Computed values

Cl1 Cs1 I2 Sn1 in P4/mmm by PET-OMAD-S (machine-learned potential) (remark: doubtful: the cell and its end members may not have kept one structure) => formation energy referenced to the Pm-3m phases of CsSnI3 and CsSnCl3 4.485 meV atom⁻¹